Simulation summary

Within r2SCAN on r2SCAN+rVV10 geometries, a surface Ti atom (bonded to 5 N, and to N of the adsorbate; 0.1 Å below the adsorbate-free surface's top heavy atom) beside intact adsorbed HNMe2 on bare TiN(100) (coverage 0.86 per nm²) is found to have a Ti Bader charge (ground state) of 1.87 e and a q_Bader(Ti) with the core hole (hole charge included) of 1.49 e.